C₁₅H₁₀O₂ (P-1, #2) by r2SCAN+rVV10 shifted to the HSE06 gap => calculated onset above band gap 0.02 eV, onset of direct absorption at 10 per μm 2.79 eV, direct absorption at 589 nm 0.00 per μm, efficiency of an ideal solar cell 0.5 μm thick by direct absorption 7.6 %
Hg₂S₃Zn (Cmc2₁, #36) by r2SCAN shifted to the HSE06 gap => calculated onset above band gap 0.04 eV, onset of direct absorption at 10 per μm 2.69 eV, direct absorption at 589 nm 7.1 per μm, efficiency of an ideal solar cell 0.5 μm thick by direct absorption 31.4 %
CuS₅SbSr₂ (Cmc2₁, #36) by r2SCAN shifted to the HSE06 gap => calculated onset above band gap 0.10 eV, onset of direct absorption at 10 per μm 0.57 eV, direct absorption at 589 nm 23 per μm, efficiency of an ideal solar cell 0.5 μm thick by direct absorption 9.8 %
AuBi₂O₆Pd (P2₁/c, #14) by r2SCAN shifted to the HSE06 gap => calculated onset above band gap 0.07 eV, onset of direct absorption at 10 per μm 1.65 eV, direct absorption at 589 nm 20 per μm, efficiency of an ideal solar cell 0.5 μm thick by direct absorption 31.1 %
Au₃O₆Tl (C2/m, #12) by r2SCAN+rVV10 shifted to the HSE06 gap => calculated onset above band gap 0.58 eV, onset of direct absorption at 10 per μm 3.22 eV, direct absorption at 589 nm 0.00 per μm, efficiency of an ideal solar cell 0.5 μm thick by direct absorption 3.6 %
BeCaFP (P4/nmm, #129) by r2SCAN shifted to the HSE06 gap => calculated onset above band gap 0.80 eV, onset of direct absorption at 10 per μm 3.35 eV, direct absorption at 589 nm 0.017 per μm, efficiency of an ideal solar cell 0.5 μm thick by direct absorption 7.1 %
CuIrF6 (C2/c) by r2SCAN shifted to the HSE06 gap => calculated onset above band gap 0.08 eV, onset of direct absorption at 10 per μm 2.17 eV, direct absorption at 589 nm 1.8 per μm, efficiency of an ideal solar cell 0.5 μm thick by direct absorption 20.3 %
CoK₂Ni₂O₆ (C2/m, #12) by r2SCAN+U shifted to the HSE06 gap => calculated onset above band gap 0.07 eV, onset of direct absorption at 10 per μm 2.77 eV, direct absorption at 589 nm 0.00 per μm, efficiency of an ideal solar cell 0.5 μm thick by direct absorption 16.7 %
Cs₂Gd₂SSe₃ (P3m1, #156) by r2SCAN+rVV10 shifted to the HSE06 gap => calculated onset above band gap 0.54 eV, onset of direct absorption at 10 per μm 3.40 eV, direct absorption at 589 nm 0.00 per μm, efficiency of an ideal solar cell 0.5 μm thick by direct absorption 4.0 %
HgLaRbTe₃ (Cmcm, #63) by r2SCAN+rVV10 shifted to the HSE06 gap => calculated onset above band gap 0.15 eV, onset of direct absorption at 10 per μm 2.74 eV, direct absorption at 589 nm 3.1 per μm, efficiency of an ideal solar cell 0.5 μm thick by direct absorption 23.7 %
AgF₈Hg₂Y (I422, #97) by r2SCAN shifted to the HSE06 gap => calculated onset above band gap 0.94 eV, onset of direct absorption at 10 per μm 5.98 eV, direct absorption at 589 nm 0.00 per μm, efficiency of an ideal solar cell 0.5 μm thick by direct absorption 2.7 %
Cu₂O₂SeTeY₂ (P4mm, #99) by r2SCAN shifted to the HSE06 gap => calculated onset above band gap 0.19 eV, onset of direct absorption at 10 per μm 3.36 eV, direct absorption at 589 nm 0.57 per μm, efficiency of an ideal solar cell 0.5 μm thick by direct absorption 16.5 %
CNaNiO₇S (P2₁, #4) by r2SCAN+U shifted to the HSE06 gap => calculated onset above band gap 0.07 eV, onset of direct absorption at 10 per μm 2.37 eV, direct absorption at 589 nm 0.00 per μm, efficiency of an ideal solar cell 0.5 μm thick by direct absorption 16.4 %
BiO₆RhSr₂ (C2/m, #12) by r2SCAN shifted to the HSE06 gap => calculated onset above band gap 0.41 eV, onset of direct absorption at 10 per μm 1.52 eV, direct absorption at 589 nm 59 per μm, efficiency of an ideal solar cell 0.5 μm thick by direct absorption 22.0 %
Bi₄HgS₆Se (C2/m, #12) by r2SCAN shifted to the HSE06 gap + SOC => calculated onset above band gap 0.15 eV, onset of direct absorption at 10 per μm 1.73 eV, direct absorption at 589 nm 31 per μm, efficiency of an ideal solar cell 0.5 μm thick by direct absorption 24.8 %
AmKS₄Si (P2₁, #4) by r2SCAN+rVV10 shifted to the HSE06 gap => calculated onset above band gap 0.03 eV, onset of direct absorption at 10 per μm 2.40 eV, direct absorption at 589 nm 0.00 per μm, efficiency of an ideal solar cell 0.5 μm thick by direct absorption 19.0 %